Simulation summary

- interstitial O at the interface between SiO2 and Si0.75Ge0.25(001) strained to the Si lattice, 0.8 Å into Si0.75Ge0.25 from interface 2, Si coordination 2 (charge 0) and 2 (charge -2): HISS (remark: one site in one model; a metastable level in HSE06; its rebonding leaves an atom further out short of a bond; the same calculation in HSE06 missed its lab check) thermodynamic charge transition level ε(-1/-2) referenced to the Si0.75Ge0.25 valence band maximum 0.76 eV